Task: estimate the PBEsol result for a neutral Ge vacancy (5-fold site) in LaTiGe2 (Cmcm) (32-atom cell, from the pure elements).
Answer: defect formation energy 3.2 eV

Task: estimate the PET-OMAD-S (machine-learned potential) result for Ru4Cu3Ag (R-3m).
Answer: volume per atom 13 Å³/atom

Q: What does PBE give for a Zn-on-Al substitution (site 2 of 2) in InGaAl2O6 (R3) (substituted fraction x = 1/8)?
A: The computed largest gap near E_F is 2.861 eV and the computed occupied-unoccupied gap is 0.000 eV.

Task: estimate the PBEsol result for HfZrTi2O8 (P1).
Answer: mixing energy relative to HfTiO4 and ZrTiO4 in the P21 structure 0.391 meV per atom

Task: estimate the PBE result for a Ga2AlAs2Sb(100) slab (I-4m2) (slab thickness = 8.4 Å).
Answer: surface energy 0.5 J/m²

Measurements on Pt (Fm-3m) find a mean surface energy of 2.28 J/m² (solid at melting point).
Task: estimate the PET-OMat-S (machine-learned potential) result for a hexagonal close-packed Pt(11-20) slab (slab thickness = 6.9 Å).
Answer: surface energy 1.7 J/m²

Q: What does SCAN give for a neutral vanadium monovacancy in TiVCu3In3 (P4mm) (32-site supercell, all Δμ = 0 relative to the elemental phases) (remark: doubtful: it includes the strain energy of another functional's geometry)?
A: The defect formation energy is -1.4 eV.

Task: estimate the r2SCAN result for a Hf3Sb(0001) slab (P6_3/mmc) (slab thickness = 10.3 Å) (remark: doubtful: it includes the strain energy of another functional's geometry).
Answer: surface energy 1.2 J/m²

Q: What does PBE give for IrCuAl4 (I422)?
A: The heat of formation is -0.4 eV atom⁻¹.

Task: estimate the PBE result for W substituting for Nb in rhombohedral KNbO3 (R3m) (1 in 7).
Answer: cell length a 5.685 Å, unit cell dimension c 6.965 Å, mean distance between the dopant and its 3 nearest neighbours 1.960 Å and volumetric strain based on volume per atom -3.045 %

Task: estimate the WC result for a TiS(11-20) slab (P-6m2) (slab thickness = 11.3 Å) (remark: doubtful: it includes the strain energy of another functional's geometry).
Answer: surface energy 2.0 J/m²

Q: What does PBE give for a (100) slab of cohenite (Fe3C) (slab thickness = 7.5 Å)?
A: The mean nearest-neighbor separation is 1.959 Å, the distance between the top and bottom atomic planes of the slab is 6.730 Å and the min. internuclear distance is 1.840 Å.

When LiI (Fm-3m) is measured, the formation enthalpy is -65.07 kcal/mol, or -1.411 eV/atom (298 K).
Q: What does LAK give for rocksalt LiI (remark: doubtful: it includes the strain energy of another functional's geometry)?
A: The heat of formation is -1.5 eV atom⁻¹.

Q: What does r2SCAN+rVV10 give for a (0001)-oriented film of LiNbO3 (≈9 Å thick, Li → K substitution at the outermost Li sites)?
A: The ionisation energy is 3.6 eV.

Task: estimate the PBE+D3(BJ) result for Al4SbP3 (P-43m).
Answer: m_e* 0.23 m_0

Task: estimate the PBE+D3(BJ) result for a nanosheet of 4H-SnSe2 (3-layer).
Answer: mean nearest-neighbor separation 2.731 Å, out-of-plane distance between the outermost atoms 15.27 Å and mean interlayer spacing ⟨d⟩ 6.035 Å

Task: estimate the PBEsol result for a neutral Bi monovacancy in NaBiSSe (R3m) (cell size N_atoms = 28).
Answer: average nearest-neighbor outward relaxation at the defect site 0.174 Å and maximum host-atom displacement 0.264 Å

Task: estimate the r2SCAN result for Al3In5N4P4 (Cm) (remark: doubtful: it includes the strain energy of another functional's geometry).
Answer: heat of formation -0.3 eV atom⁻¹

Q: What does PBEsol give for a nanosheet of Bi2BrCl5?
A: The heat of formation is -1.0 eV atom⁻¹.

Task: estimate the LDA result for a N-on-O substitution (next to 2 Al and 1 Sc) in GaScAl2O6 (Imm2) (substituted fraction x = 1/24).
Answer: total spin magnetic moment of the cell 1 μB and max. atomic spin moment m_s 0.836 μB

Task: estimate the r2SCAN+rVV10 result for a nanosheet of GeBi2Te4 (R3m) (1-layer-thick film) (remark: doubtful).
Answer: ionisation energy 4.8 eV

Task: estimate the MACE-MPA-0 (machine-learned potential) result for AuGa (Pnma).
Answer: heat of formation -0.2 eV atom⁻¹

Q: What does PBE+D3(BJ) give for a nanosheet of 2H-TaS2 (P6_3/mmc) (1-layer-thick film)?
A: The mean nearest-neighbor separation is 2.474 Å, the out-of-plane distance between the outermost atoms is 3.140 Å and the cell length a is 3.311 Å.

Q: What does PBE give for a Zr3Ga2(100) slab (P4/mbm) (slab thickness = 7.3 Å)?
A: The density of states N(E) averaged over approximately E_F ± 0.2 eV is 1.371 states/eV per atom.